When the band of the antisymmetric Si-H stretch of SiH3 bonded to Ge (4 modes per cell) at the reacting site after the step Si2H6(g) → SiH3* + SiH3* (at neighbouring atoms of two dimers in one row (bare Ge and bare Ge)) on otherwise H-covered Si(001)-2×1 (2.4 nm² cell) is calculated with rev-vdW-DF2 (remark: not checked against measurements; the product may have lower forms), the I_IR per cell (E ⊥ surface) is 20 km/mol.

We ran PBEsol on the band of the O-H stretch of weakly hydrogen-bonded OH bonded to Si (the lower in wavenumber of 2 such; one mode per cell) at the reacting site before the step O-HfCl3* + NH3 → O-HfCl2(NH2)* + HCl (earlier: HfCl4 binds at O-H and loses Cl as HCl) on SiO₂(101) (α-cristobalite, 4.9 single silanols/nm²) (1.6 nm² cell) (remark: not checked against measurements; rough, from few k-points) and found that its infrared band strength per cell, summed over the two in-plane axes is 770 km/mol.